Calculated properties

| Crystal | Theory | Remark | Result |
|---|---|---|---|
| glassy Fe₅₆Ta₁₀Si₁₆P₁₈ (at.%) | r²SCAN | a learned potential made the glass | specific heat capacity in the harmonic approximation at 100 K 0.203 J g⁻¹ K⁻¹; specific heat capacity in the harmonic approximation at 150 K 0.283 J g⁻¹ K⁻¹; specific heat capacity in the harmonic approximation at 200 K 0.330 J g⁻¹ K⁻¹; specific heat capacity in the harmonic approximation at 250 K 0.357 J g⁻¹ K⁻¹; specific heat capacity in the harmonic approximation at 300 K 0.374 J g⁻¹ K⁻¹; specific heat capacity in the harmonic approximation at 400 K 0.393 J g⁻¹ K⁻¹ |
| (In₂O₃)₀.₄₀₈(SnO₂)₀.₃₆₆(WO₃)₀.₂₂₅ glass | r2SCAN+rVV10 | a learned potential made the glass | specific heat capacity in the harmonic approximation at 100 K 0.158 J g⁻¹ K⁻¹; specific heat capacity in the harmonic approximation at 150 K 0.228 J g⁻¹ K⁻¹; specific heat capacity in the harmonic approximation at 200 K 0.281 J g⁻¹ K⁻¹; specific heat capacity in the harmonic approximation at 250 K 0.321 J g⁻¹ K⁻¹; specific heat capacity in the harmonic approximation at 300 K 0.350 J g⁻¹ K⁻¹; specific heat capacity in the harmonic approximation at 400 K 0.388 J g⁻¹ K⁻¹ |
| As₃₇Te₄₀Se₂₃ glass (at.%) | r2SCAN+rVV10 | a learned potential made the glass | specific heat capacity in the harmonic approximation at 500 K 0.254 J g⁻¹ K⁻¹; specific heat capacity in the harmonic approximation at 600 K 0.255 J g⁻¹ K⁻¹ |
| Ge₃₃Se₃₀S₃₇ glass (at.%) | r2SCAN+rVV10 | a learned potential made the glass | specific heat capacity in the harmonic approximation at 100 K 0.238 J g⁻¹ K⁻¹; specific heat capacity in the harmonic approximation at 150 K 0.304 J g⁻¹ K⁻¹; specific heat capacity in the harmonic approximation at 200 K 0.342 J g⁻¹ K⁻¹; specific heat capacity in the harmonic approximation at 250 K 0.366 J g⁻¹ K⁻¹; specific heat capacity in the harmonic approximation at 300 K 0.380 J g⁻¹ K⁻¹; specific heat capacity in the harmonic approximation at 400 K 0.396 J g⁻¹ K⁻¹ |
| ZnO–HfO₂ glass (76 mol% ZnO, 24 mol% HfO₂) | r2SCAN+rVV10 | a learned potential made the glass | specific heat capacity in the harmonic approximation at 500 K 0.454 J g⁻¹ K⁻¹; specific heat capacity in the harmonic approximation at 600 K 0.466 J g⁻¹ K⁻¹ |
| glassy Ni₆₄Zr₁₉Ti₁₇ (at.%) | r²SCAN | a learned potential made the glass; some cells are partly ordered | specific heat capacity in the harmonic approximation at 500 K 0.386 J g⁻¹ K⁻¹; specific heat capacity in the harmonic approximation at 600 K 0.389 J g⁻¹ K⁻¹ |
| (TiO₂)₀.₈₄₄(Bi₂O₃)₀.₁₅₆ glass | r2SCAN+rVV10 | a learned potential made the glass | specific heat capacity in the harmonic approximation at 100 K 0.183 J g⁻¹ K⁻¹; specific heat capacity in the harmonic approximation at 150 K 0.276 J g⁻¹ K⁻¹; specific heat capacity in the harmonic approximation at 200 K 0.350 J g⁻¹ K⁻¹; specific heat capacity in the harmonic approximation at 250 K 0.405 J g⁻¹ K⁻¹; specific heat capacity in the harmonic approximation at 300 K 0.444 J g⁻¹ K⁻¹; specific heat capacity in the harmonic approximation at 400 K 0.495 J g⁻¹ K⁻¹ |
| amorphous Fe80B14Si6 | r²SCAN | a learned potential made the glass | specific heat capacity in the harmonic approximation at 100 K 0.236 J g⁻¹ K⁻¹; specific heat capacity in the harmonic approximation at 150 K 0.336 J g⁻¹ K⁻¹; specific heat capacity in the harmonic approximation at 200 K 0.395 J g⁻¹ K⁻¹; specific heat capacity in the harmonic approximation at 250 K 0.431 J g⁻¹ K⁻¹; specific heat capacity in the harmonic approximation at 300 K 0.454 J g⁻¹ K⁻¹; specific heat capacity in the harmonic approximation at 400 K 0.480 J g⁻¹ K⁻¹ |
| (TiO₂)₀.₆₆₇(Nb₂O₅)₀.₂₁₃(La₂O₃)₀.₁₂ glass | r2SCAN+rVV10 | a learned potential made the glass | specific heat capacity in the harmonic approximation at 100 K 0.206 J g⁻¹ K⁻¹; specific heat capacity in the harmonic approximation at 150 K 0.315 J g⁻¹ K⁻¹; specific heat capacity in the harmonic approximation at 200 K 0.399 J g⁻¹ K⁻¹; specific heat capacity in the harmonic approximation at 250 K 0.463 J g⁻¹ K⁻¹; specific heat capacity in the harmonic approximation at 300 K 0.509 J g⁻¹ K⁻¹; specific heat capacity in the harmonic approximation at 400 K 0.570 J g⁻¹ K⁻¹ |
| amorphous Si61Y39 oxynitride with 17% N | r2SCAN+rVV10 | a learned potential made the glass | specific heat capacity in the harmonic approximation at 100 K 0.210 J g⁻¹ K⁻¹; specific heat capacity in the harmonic approximation at 150 K 0.327 J g⁻¹ K⁻¹; specific heat capacity in the harmonic approximation at 200 K 0.422 J g⁻¹ K⁻¹; specific heat capacity in the harmonic approximation at 250 K 0.498 J g⁻¹ K⁻¹; specific heat capacity in the harmonic approximation at 300 K 0.560 J g⁻¹ K⁻¹; specific heat capacity in the harmonic approximation at 400 K 0.648 J g⁻¹ K⁻¹ |
| (Y₂O₃)₀.₃₇(HfO₂)₀.₆₃ glass | r2SCAN+rVV10 | a learned potential made the glass | specific heat capacity in the harmonic approximation at 500 K 0.392 J g⁻¹ K⁻¹; specific heat capacity in the harmonic approximation at 600 K 0.403 J g⁻¹ K⁻¹ |
| In₁₃Si₂₀Te₆₇ glass (at.%) | r2SCAN+rVV10 | a learned potential made the glass | specific heat capacity in the harmonic approximation at 500 K 0.230 J g⁻¹ K⁻¹; specific heat capacity in the harmonic approximation at 600 K 0.232 J g⁻¹ K⁻¹ |
| Hf₀.₅₄Si₀.₃₉Al₀.₀₇O₀.₇₉N₀.₇₉ glass | r2SCAN+rVV10 | a learned potential made the glass | specific heat capacity in the harmonic approximation at 500 K 0.405 J g⁻¹ K⁻¹; specific heat capacity in the harmonic approximation at 600 K 0.425 J g⁻¹ K⁻¹ |
| Ge₇Sb₂₇Te₆₆ glass (at.%) | r2SCAN+rVV10 | a learned potential made the glass | specific heat capacity in the harmonic approximation at 100 K 0.172 J g⁻¹ K⁻¹; specific heat capacity in the harmonic approximation at 150 K 0.188 J g⁻¹ K⁻¹; specific heat capacity in the harmonic approximation at 200 K 0.195 J g⁻¹ K⁻¹; specific heat capacity in the harmonic approximation at 250 K 0.198 J g⁻¹ K⁻¹; specific heat capacity in the harmonic approximation at 300 K 0.200 J g⁻¹ K⁻¹; specific heat capacity in the harmonic approximation at 400 K 0.202 J g⁻¹ K⁻¹ |
| glassy Fe₆₁Cu₁₀B₂₉ (at.%) | r²SCAN | a learned potential made the glass | specific heat capacity in the harmonic approximation at 100 K 0.229 J g⁻¹ K⁻¹; specific heat capacity in the harmonic approximation at 150 K 0.332 J g⁻¹ K⁻¹; specific heat capacity in the harmonic approximation at 200 K 0.399 J g⁻¹ K⁻¹; specific heat capacity in the harmonic approximation at 250 K 0.443 J g⁻¹ K⁻¹; specific heat capacity in the harmonic approximation at 300 K 0.473 J g⁻¹ K⁻¹; specific heat capacity in the harmonic approximation at 400 K 0.509 J g⁻¹ K⁻¹ |
| a-Si0.54Al0.25B0.14Ti0.07O1.805 | r2SCAN+rVV10 | a learned potential made the glass | specific heat capacity in the harmonic approximation at 500 K 0.989 J g⁻¹ K⁻¹; specific heat capacity in the harmonic approximation at 600 K 1.05 J g⁻¹ K⁻¹ |
| (Al₂O₃)₀.₅₃₈(SiO₂)₀.₄₆₂ glass | r2SCAN+rVV10 | a learned potential made the glass | specific heat capacity in the harmonic approximation at 100 K 0.236 J g⁻¹ K⁻¹; specific heat capacity in the harmonic approximation at 150 K 0.404 J g⁻¹ K⁻¹; specific heat capacity in the harmonic approximation at 200 K 0.551 J g⁻¹ K⁻¹; specific heat capacity in the harmonic approximation at 250 K 0.672 J g⁻¹ K⁻¹; specific heat capacity in the harmonic approximation at 300 K 0.771 J g⁻¹ K⁻¹; specific heat capacity in the harmonic approximation at 400 K 0.912 J g⁻¹ K⁻¹ |
| glassy Ni₅₀W₂₈B₂₂ (at.%) | r²SCAN | a learned potential made the glass | specific heat capacity in the harmonic approximation at 500 K 0.283 J g⁻¹ K⁻¹; specific heat capacity in the harmonic approximation at 600 K 0.287 J g⁻¹ K⁻¹ |
| amorphous Co78Zr15B7 | r²SCAN | a learned potential made the glass | specific heat capacity in the harmonic approximation at 100 K 0.226 J g⁻¹ K⁻¹; specific heat capacity in the harmonic approximation at 150 K 0.300 J g⁻¹ K⁻¹; specific heat capacity in the harmonic approximation at 200 K 0.339 J g⁻¹ K⁻¹; specific heat capacity in the harmonic approximation at 250 K 0.362 J g⁻¹ K⁻¹; specific heat capacity in the harmonic approximation at 300 K 0.375 J g⁻¹ K⁻¹; specific heat capacity in the harmonic approximation at 400 K 0.390 J g⁻¹ K⁻¹ |
| Sb₃₆Se₆₄ glass (at.%) | r2SCAN+rVV10 | a learned potential made the glass | specific heat capacity in the harmonic approximation at 500 K 0.261 J g⁻¹ K⁻¹; specific heat capacity in the harmonic approximation at 600 K 0.262 J g⁻¹ K⁻¹ |
| amorphous Ga21Te79 | r2SCAN+rVV10 | a learned potential made the glass | specific heat capacity in the harmonic approximation at 500 K 0.214 J g⁻¹ K⁻¹; specific heat capacity in the harmonic approximation at 600 K 0.214 J g⁻¹ K⁻¹ |
| ZnO–SnO₂ glass (61 mol% ZnO, 39 mol% SnO₂) | r2SCAN+rVV10 | a learned potential made the glass | specific heat capacity in the harmonic approximation at 500 K 0.498 J g⁻¹ K⁻¹; specific heat capacity in the harmonic approximation at 600 K 0.513 J g⁻¹ K⁻¹ |
| Si₀.₆₉Al₀.₃₁O₀.₇₄N₀.₇₄ glass | r2SCAN+rVV10 | a learned potential made the glass | specific heat capacity in the harmonic approximation at 100 K 0.199 J g⁻¹ K⁻¹; specific heat capacity in the harmonic approximation at 150 K 0.358 J g⁻¹ K⁻¹; specific heat capacity in the harmonic approximation at 200 K 0.501 J g⁻¹ K⁻¹; specific heat capacity in the harmonic approximation at 250 K 0.623 J g⁻¹ K⁻¹; specific heat capacity in the harmonic approximation at 300 K 0.725 J g⁻¹ K⁻¹; specific heat capacity in the harmonic approximation at 400 K 0.876 J g⁻¹ K⁻¹ |
| amorphous Si64Zr17Ca10Al9 oxynitride with 28% N | r2SCAN+rVV10 | a learned potential made the glass | specific heat capacity in the harmonic approximation at 500 K 0.818 J g⁻¹ K⁻¹; specific heat capacity in the harmonic approximation at 600 K 0.865 J g⁻¹ K⁻¹ |
| Si₀.₇₄Al₀.₂₆O₀.₉₉N₀.₅₈ glass | r2SCAN+rVV10 | a learned potential made the glass | specific heat capacity in the harmonic approximation at 500 K 0.975 J g⁻¹ K⁻¹; specific heat capacity in the harmonic approximation at 600 K 1.04 J g⁻¹ K⁻¹ |
| (Ta₂O₅)₀.₄₀₉(TiO₂)₀.₅₄(Sc₂O₃)₀.₀₅₁ glass | r2SCAN+rVV10 | a learned potential made the glass | specific heat capacity in the harmonic approximation at 500 K 0.448 J g⁻¹ K⁻¹; specific heat capacity in the harmonic approximation at 600 K 0.465 J g⁻¹ K⁻¹ |
| amorphous silicon lanthanum oxynitride (Si0.78La0.22O1.046N0.563) | r2SCAN+rVV10 | a learned potential made the glass | specific heat capacity in the harmonic approximation at 500 K 0.679 J g⁻¹ K⁻¹; specific heat capacity in the harmonic approximation at 600 K 0.720 J g⁻¹ K⁻¹ |
| Sb₃₆Te₃₈Se₂₆ glass (at.%) | r2SCAN+rVV10 | a learned potential made the glass | specific heat capacity in the harmonic approximation at 500 K 0.219 J g⁻¹ K⁻¹; specific heat capacity in the harmonic approximation at 600 K 0.220 J g⁻¹ K⁻¹ |
| (TiO₂)₀.₆₈₄(Ga₂O₃)₀.₃₁₆ glass | r2SCAN+rVV10 | a learned potential made the glass | specific heat capacity in the harmonic approximation at 500 K 0.698 J g⁻¹ K⁻¹; specific heat capacity in the harmonic approximation at 600 K 0.725 J g⁻¹ K⁻¹ |
| glassy Fe₈₀Cr₅B₁₅ (at.%) | r²SCAN | a learned potential made the glass | specific heat capacity in the harmonic approximation at 100 K 0.238 J g⁻¹ K⁻¹; specific heat capacity in the harmonic approximation at 150 K 0.335 J g⁻¹ K⁻¹; specific heat capacity in the harmonic approximation at 200 K 0.392 J g⁻¹ K⁻¹; specific heat capacity in the harmonic approximation at 250 K 0.426 J g⁻¹ K⁻¹; specific heat capacity in the harmonic approximation at 300 K 0.448 J g⁻¹ K⁻¹; specific heat capacity in the harmonic approximation at 400 K 0.473 J g⁻¹ K⁻¹ |
| (B₂O₃)₀.₂₈(SiO₂)₀.₄₈₅(Y₂O₃)₀.₂₃₅ glass | r2SCAN+rVV10 | a learned potential made the glass | specific heat capacity in the harmonic approximation at 100 K 0.239 J g⁻¹ K⁻¹; specific heat capacity in the harmonic approximation at 150 K 0.362 J g⁻¹ K⁻¹; specific heat capacity in the harmonic approximation at 200 K 0.461 J g⁻¹ K⁻¹; specific heat capacity in the harmonic approximation at 250 K 0.543 J g⁻¹ K⁻¹; specific heat capacity in the harmonic approximation at 300 K 0.610 J g⁻¹ K⁻¹; specific heat capacity in the harmonic approximation at 400 K 0.713 J g⁻¹ K⁻¹ |
| In₂O₃–SnO₂–ZnO glass (22.7 mol% In₂O₃, 41.7 mol% SnO₂, 35.6 mol% ZnO) | r2SCAN+rVV10 | a learned potential made the glass | specific heat capacity in the harmonic approximation at 100 K 0.175 J g⁻¹ K⁻¹; specific heat capacity in the harmonic approximation at 150 K 0.254 J g⁻¹ K⁻¹; specific heat capacity in the harmonic approximation at 200 K 0.314 J g⁻¹ K⁻¹; specific heat capacity in the harmonic approximation at 250 K 0.359 J g⁻¹ K⁻¹; specific heat capacity in the harmonic approximation at 300 K 0.390 J g⁻¹ K⁻¹; specific heat capacity in the harmonic approximation at 400 K 0.430 J g⁻¹ K⁻¹ |